PBEsol gives antipolar orthorhombic (Pbca) Hf0.5Zr0.5O2 with N on 3.12% of the anion sites and F on 3.12% of the anion sites (zero external stress, random alloy modelled by one Hf₁₆Zr₁₆O₆₀N₂F₂ SQS) (remark: not checked against measurements) a computed VBM–CBM gap (counting any defect levels) of 3.56 eV.

HSE06 on r2SCAN+rVV10 geometries gives polar orthorhombic (Pca21) ZrO2 with Be on 3.12% of the cation sites and compensating vacancies on 1.56% of the O sites ((111) film at -2% biaxial strain, one quasi-random Zr31BeO63 cell, lowest unconstrained path found for polarization reversal in 32 formula units) a computed VBM–CBM gap (at the transition state) of 5.48 eV.

HSE06 on r2SCAN+rVV10 geometries gives cation-deficient rocksalt Zn₀.₆₇Mg₀.₃₃O with 12.5% Sc and 6.25% compensating vacancies on the cation sublattice (zero external stress, random alloy modelled by one Zn₂₃Mg₁₆Sc₆O₄₈ SQS) (remark: this method missed its lab check) a computed VBM–CBM gap (counting any defect levels) of 3.94 eV.

HSE06 gives polar Pca2₁ Hf₀.₅Zr₀.₅O₂ with cation-site Y and anion-site Cl fractions of 6.25% and 3.12% respectively (zero external stress, random alloy modelled by one Hf₁₅Zr₁₅Y₂O₆₂Cl₂ SQS) (remark: not checked against measurements) a computed VBM–CBM gap (counting any defect levels) of 5.56 eV.